First-principles data

crystal; symmetry; case; method; remark; substitutional energy [eV]
rhombohedral Bi2Se3; R-3m; Cl substituting for Se (6-fold site), 1 in 21; r2SCAN+D3(BJ)-ATM; -; -0.23
Co2Al5; P63/mmc; Cu substituting for Co (6-fold site), 1 in 8; HSE; doubtful: it includes the strain energy of another functional's geometry; 1.27
T′-phase La2CuO4; -; W_{La}, 1 out of 10; HSE; -; 4.40
TiCo2NiSi5; P3m1; Nb substituting for Ti, 1 in 4; GGA-PBEsol; -; 0.51
hexagonal ZrP; P63/mmc; Sb substituting for P (site 1 of 2), 1 in 16; r²SCAN; -; 2.69
Ca6Sn2NS; Fm-3m, No. 225; In_{Sn}, 1 out of 8; MS-B86bl; doubtful: it includes the strain energy of another functional's geometry; 0.91
Mg2ZrO4; I41/amd, No. 141; Ga_{Mg}, 1 out of 8; HSE; -; 4.80
hexagonal Ga2S3; -; Ti_{Ga} (site 1 of 2), 1 out of 12; r2SCAN+rVV10; -; -1.07
RbAu3Si; R3; Pb substituting for Si, 1 in 7; BLYP+D3; doubtful: it includes the strain energy of another functional's geometry; 1.51
Ti2Ir6B; Fm-3m, No. 225; Sc_{Ti}, 1 out of 8; r2SCAN-L; -; -0.64
MoN; P3m1; Zr substituting for Mo, 1 in 18; HSE; -; -3.10
Ag2GeSSe2; Cmc21, No. 36; Si_{Ge}, 1 out of 6; GGA-PBEsol; -; -0.61
Sc2TiRu3Si3; Cm, No. 8; Ni_{Si} (next to 3 Ru, 4 Sc and 2 Ti), 1 out of 9; GGA-PBEsol; doubtful: it relaxed to a cell whose proportions differ from the given one's by over 8%; 1.64
bixbyite In2O3; Ia-3; Lu substituting for In (site 1 of 2), 1 in 16; GGA-PBEsol; -; -4.56
Ca6PdAu5; C2/m, No. 12; Zr_{Ca} (next to 6 Au and 2 Pd), 1 out of 18; PET-MAD-S 1.6 (machine-learned potential); -; 0.55
Ga7BAs4Sb4; Amm2, No. 38; Fe_{Ga} (site 3 of 5), 1 out of 14; SevenNet-0+D3(BJ) (machine-learned potential); -; 1.20